transition-state theory on optB88-vdW//r2SCAN+rVV10 (no better than guessing on published processes) run on uncovered TiN(100) compared with amorphous SiO2 having an OH density of 4.1 nm⁻², initial uptake of (1-ethyl-1,4-cyclohexadiene)(ethylbenzene)ruthenium after the inhibitor butanethiol (100 Pa; a layer with a one-molecule gap in each cell wherever it stays), precursor pressure at the surface 10 Pa (remark: r2SCAN+rVV10 missed its lab check on sticking probabilities; first steps on ideal surfaces, not a film's selectivity; one patch of a glass that a learned potential made; the reference surface relaxed to a lower form; the slab has a lower form; this approach missed its lab check on selectivity; uptake on SiO2 is rough; uptake on TiN(100) may be too low) finished: log₁₀(r(TiN(100))/r(SiO2)), T = 150 °C = -47.5